Simulation summary

According to rMS-RPBEl, TaNbSi<sub>4</sub> in Cm (remark: doubtful: it includes the strain energy of another functional's geometry) has a ΔE<sub>f</sub> of -0.04 eV/atom.

According to DFT-PBEsol, Zn<sub>4</sub>Pd<sub>2</sub>GaAl in P-6m2 has a ΔE<sub>f</sub> of -0.37 eV/atom.

According to DFT-r2SCAN, Sr<sub>4</sub>AsSe<sub>2</sub>I in P2/m has a ΔE<sub>f</sub> of -2.01 eV/atom.

At the AM05 level, ZnHg4SSeTe3 in Cm (remark: doubtful: it includes the strain energy of another functional's geometry) shows a ΔE<sub>f</sub> of -0.23 eV/atom.

According to PET-MAD-S 1.6 (machine-learned potential), PdPt3Ag4 in C222 has a ΔE<sub>f</sub> of 0.04 eV/atom.

According to PET-OMAD-S (machine-learned potential), Rb<sub>2</sub>P<sub>3</sub>N<sub>3</sub> in Fmmm has a ΔE<sub>f</sub> of 0.09 eV/atom.

According to DFT-PBEsol, HfTi2Cu2NiAl3 in Amm2 has a ΔE<sub>f</sub> of -0.43 eV/atom.

According to DFT-PBEsol, BaAg2SnTe4 in I222 has a ΔE<sub>f</sub> of -0.50 eV/atom.

At the PET-MAD-S 1.6 (machine-learned potential) level, TiSSe in P-3m1 (remark: doubtful: it includes the strain energy of another functional's geometry) shows a ΔE<sub>f</sub> of -1.42 eV/atom.

According to PET-OMAD-S (machine-learned potential), Cs<sub>2</sub>SnCl<sub>4</sub>Br<sub>2</sub> in I4/mmm has a ΔE<sub>f</sub> of -1.52 eV/atom.

At the DFT-r2SCAN level, In<sub>2</sub>ScAsS<sub>3</sub> in Cm shows a ΔE<sub>f</sub> of -0.97 eV/atom.

At the rVV10 level, BiSbSTe<sub>2</sub> in Cm shows a ΔE<sub>f</sub> of -0.24 eV/atom.

According to WC, Ba<sub>4</sub>SbAs in Cmcm (remark: doubtful: it includes the strain energy of another functional's geometry) has a ΔE<sub>f</sub> of -0.95 eV/atom.

At the r2SCAN+SOC level, Hf<sub>2</sub>Nb<sub>3</sub>Pt in R-3m shows a ΔE<sub>f</sub> of -0.38 eV/atom.

At the PET-OMat-S (machine-learned potential) level, ZrMo<sub>2</sub>N<sub>3</sub> in P4/nmm shows a ΔE<sub>f</sub> of -0.76 eV/atom.

According to DFT-HSE06, Ca2Y6Ga3Si in I4mm has a ΔE<sub>f</sub> of -0.39 eV/atom.

At the DFT-PBEsol level, Ba<sub>2</sub>Au in I4/mmm shows a ΔE<sub>f</sub> of -0.49 eV/atom.

At the DFT-PBEsol level, Sn<sub>2</sub>Ge<sub>7</sub>Si<sub>3</sub> in P3m1 shows a ΔE<sub>f</sub> of 0.08 eV/atom.

According to DFT-PBEsol, LaBiO2S in P3m1 has a ΔE<sub>f</sub> of -2.12 eV/atom.

According to DFT-r2SCAN, Y<sub>4</sub>AsBi<sub>2</sub>Sb in Cmmm has a ΔE<sub>f</sub> of -1.34 eV/atom.

At the DFT-PBEsol level, In<sub>2</sub>AlGaPAs<sub>3</sub> in Cm shows a ΔE<sub>f</sub> of -0.28 eV/atom.

According to DFT-r2SCAN, SnGe<sub>2</sub>Si<sub>2</sub>C in P1 has a ΔE<sub>f</sub> of 0.23 eV/atom.

At the DFT (LDA) level, Nb<sub>5</sub>Ge in Cmmm shows a ΔE<sub>f</sub> of -0.18 eV/atom.

According to DFT-PBEsol, K<sub>2</sub>LiOCl in P4/mmm has a ΔE<sub>f</sub> of -1.62 eV/atom.